the (110) tetragonal BiSr4SbO surface in I4mm (terminated by half a layer of Sr over Sr2BiSbO, from the bulk band edges) was studied in HSE06, where its ionization potential equals 2.57 eV.
The (11-20) surface of hexagonal La3CuSnS7 (lanthanum copper tin sulfide) in P6_3 (terminated by La over La and 2 S) was studied in r²SCAN, where its position of filled surface states above the valence band edge equals 0.47 eV, its lowest empty surface level below the bottom of the conduction band equals 0.64 eV and its average surface stress (f_xx + f_yy)/2 (positive in tension) equals 0.3 N/m.
Within r²SCAN, the (010) surface of Ruddlesden–Popper La4Co3O10 in P21/c (ending in half a plane of O over O, pattern: 1 of 2 that end so) is found to have a change in distance of the outermost O atoms from the slab midplane on relaxation of -0.31 Å.
Within r2SCAN with HSE06 band edges, Li on Mg's site in Mg2Mo3O8 in P63mc (site 2b at 1/3 2/3 0, in the growth that favours it most) is found to have an energy of formation for net charge -1 with the electron chemical potential at the VBM of 1.52 eV.